{"formula": "MgZnTl2F6", "sg": "Fm-3m", "xc": "LDA", "remark": "doubtful", "reciprocal of the direction-averaged inverse hole effective mass [mₑ]": 1.518}
{"formula": "Zn3Hg3SeTe5", "sg": "Pmm2", "xc": "r2SCAN", "reciprocal of the direction-averaged inverse hole effective mass [mₑ]": 0.090}
{"formula": "CdAl2SeTe3", "sg": "P1", "xc": "EV93", "remark": "doubtful", "reciprocal of the direction-averaged inverse hole effective mass [mₑ]": 0.453}
{"formula": "Zr4N4At3Br", "sg": "Fmm2", "xc": "optB88-vdW", "reciprocal of the direction-averaged inverse hole effective mass [mₑ]": 0.763}
{"formula": "KAgB2O4", "sg": "Cm", "xc": "r2SCAN", "remark": "doubtful", "reciprocal of the direction-averaged inverse hole effective mass [mₑ]": 3.135}
{"formula": "ScZn3GaO6", "sg": "R3m", "xc": "PBEsol", "reciprocal of the direction-averaged inverse hole effective mass [mₑ]": 1.040, "GH [GPa]": 54.88, "aggregate Young's modulus Y (VRH) [GPa]": 148.2, "C11 [GPa]": 247.9, "C12 [GPa]": 136.7}
{"formula": "InAl3P2SbAs", "sg": "Cm", "xc": "PBEsol", "reciprocal of the direction-averaged inverse hole effective mass [mₑ]": 0.403, "GH [GPa]": 34.96, "aggregate Young's modulus Y (VRH) [GPa]": 89.71, "highest Gamma-point phonon wavenumber of the calculated cell [1/cm]": 390.4, "energy of mixing ΔE_mix (reference states: InAl3P2Sb2 and InAl3P2As2, both in space group Cmm2) [meV per atom]": 10.34, "isotropic Poisson ratio (VRH)": 0.283}
{"formula": "HgInAlTe4", "sg": "I-4", "xc": "PBEsol", "reciprocal of the direction-averaged inverse hole effective mass [mₑ]": 0.171, "GH [GPa]": 14.69, "aggregate Young's modulus Y (VRH) [GPa]": 37.42, "C11 [GPa]": 40.51, "C12 [GPa]": 16.78}